{"compound": "Gd2.667Y0.333GaO6", "space_group": "Cmc21", "system": "random alloy", "method": "hybrid DFT (HSE06)", "calculated band gap [eV]": 5.29}
{"compound": "Cs₂US₂Cl₂", "space_group": "I4/mmm", "method": "hybrid DFT (HSE06)", "calculated band gap [eV]": 2.49}